First-principles data

In2B6N5P3 (P3m1) by r²SCAN => ΔH_f -0.06 eV atom⁻¹
monoclinic Tl2ThSnS4 (P2/m) by r2SCAN+SOC => ΔH_f -1.11 eV atom⁻¹
tetragonal BaYZn (P4/mmm) by HSE06 (remark: doubtful: it includes the strain energy of another functional's geometry) => ΔH_f -0.05 eV atom⁻¹
trigonal Ni2Ga2Si (P-3m1) by HSE06 => ΔH_f -0.45 eV atom⁻¹